First-principles data

formula & symmetry & case & functional & volume per atom [Å³/atom] \\
\hline
Ag$_{4}$Sn$_{3}$Se$_{8}$ & R-3m, #166 & -2.4% biaxial strain in the (11-20) plane & r²SCAN & 24.4 \\
Ba$_{5}$Ga$_{5}$Sn & P-6m2, #187 & +1.2% biaxial strain in the (0001) plane & GGA-PBEsol & 30.7 \\